Simulation summary

Calculations on an As dangling bond (backed by one As, one Ga and one In) with added H near the interface of Al2O3 on As-terminated In0.5Ga0.5As(001) (at a depth of 0.9 Å in In0.5Ga0.5As, measured from interface 1 between its upper As-terminated (001) face and Al2O3) with HSE06 hybrid DFT (remark: one site in one model; the defect moves or rebonds away from this site; this method missed its lab check) yield a Fermi contact coupling of 75As at the atom carrying the most spin, charge state -1 of -31.5 MHz.